Compound	Case	Theory	Remark	Result
the reaction TiCl* + H* → Ti* + HCl* on Si/Ti-terminated Ti5Si3(0001)	-	r2SCAN+rVV10//rev-vdW-DF2	the same calculation in rev-vdW-DF2 missed its lab check; run without spin, with rev-vdW-DF2's change with spin added; the program warned about an electronic state; the path's real top is probably higher; probably too high; only an estimate, as no saddle converged	activation energy Ea (reference: reactants adsorbed separately) 3.66 eV
F absorbed interstitially just under the Al-terminated NiAl(100) surface	F adlayer at 10.6 at./nm² (7 at./cell), most weakly held atom buried at its energetically preferred site 2.15–4.3 Å down, rest of the layer still on the surface	r2SCAN+rVV10 on rescaled rev-vdW-DF2 geometries	the same calculation in rev-vdW-DF2 missed its lab check on pure metals; reference state: metastable, as a structure with a displaced host atom lies lower	ΔE vs. F(ads) 4.61 eV
clean AlSb(110)	reaction Al(CH3)3(g) → Al(CH3)2* + CH3* (dissociative adsorption; Al(CH3)2 goes to the Sb atom and CH3 to the Al atom) at two bonded surface atoms (bare Al and bare Sb), 1.61 nm² cell	r2SCAN+rVV10	-	q_Bader of the reacting Sb atom at the TS -1.93 e; q_Bader of the reacting C atom at the TS -0.77 e
clean α-Al2O3(0001) surface	reaction Si2Cl6 → SiCl3* + SiCl3* (dissociative adsorption; SiCl3 = trichlorosilyl), 1.37 nm² simulation cell	r2SCAN+rVV10	-	Si–O distance for the bond formed in the reaction, in the product 1.57 Å; Si–Al distance for the bond formed in the reaction, in the product 2.61 Å